stannite copper cadmium tin sulfide in I-42m; DFT (PBEsol); lattice constant a 5.534 Å; lattice constant c 10.81 Å [experimental value: a = 5.586, c = 10.834 Å (stannite, 300 K)]
V2CS in R-3m, neutral vanadium vacancy, 28-atom cell, from the pure elements; DFT (r2SCAN); formation energy 2.12 eV
ordered Cs0.75Na0.25Te in Immm; hybrid DFT (HSE06); mean electron effective mass 0.27 electron masses
5H-AlCaSi, Ti substitutional on Ca (site 3 of 3), 1 in 15; DFT (r2SCAN); substitution energy 1.45 eV